- olivine LiInGeO4: DFT (r2SCAN) (remark: without LO-TO splitting) highest zone-center phonon frequency 839 cm-1
- post-perovskite CaRuO3: DFT (r2SCAN) percent change of axes for 1 percent of volume (a) 0.27, percent change of axes for 1 percent of volume (b) 0.49, percent change of axes for 1 percent of volume (c) 0.24
- BiCdO2Cl (space group P21/m): r2SCAN+rVV10 formation energy -1.44 eV/atom
- BaYCuTe3 (space group Cmcm): DFT (r2SCAN) Frohlich mass (hole) 0.42 m_e, Frohlich mass (electron) 0.55 m_e